Calculated properties

* Fe3Co2Al [P4/mmm]: DFT-PBEsol stiffness matrix element C13 176.8 GPa, stiffness matrix element C33 212.7 GPa, stiffness matrix element C44 138.8 GPa, maximum site-projected spin moment 2.652 μ_B, Poisson's ratio (Voigt–Reuss–Hill average) 0.327, longitudinal sound speed in the polycrystalline material 6.157 km s⁻¹
* Li2TaSbO6 [R-3]: DFT-PBE stiffness matrix element C13 102.0 GPa, stiffness matrix element C33 279.0 GPa, stiffness matrix element C44 121.2 GPa, Poisson's ratio (Voigt–Reuss–Hill average) 0.219, longitudinal sound speed in the polycrystalline material 6.732 km s⁻¹, aggregate shear-wave velocity VS 4.038 km s⁻¹
* ScInGaN₃ [P3m1, no. 156]: DFT-PBEsol stiffness matrix element C13 101.0 GPa, stiffness matrix element C33 397.1 GPa, stiffness matrix element C44 94.32 GPa, Poisson's ratio (Voigt–Reuss–Hill average) 0.280, longitudinal sound speed in the polycrystalline material 7.106 km s⁻¹, aggregate shear-wave velocity VS 3.926 km s⁻¹
* Sc2OSSe [P63mc]: DFT-PBEsol stiffness matrix element C13 43.02 GPa, stiffness matrix element C33 167.3 GPa, stiffness matrix element C44 34.55 GPa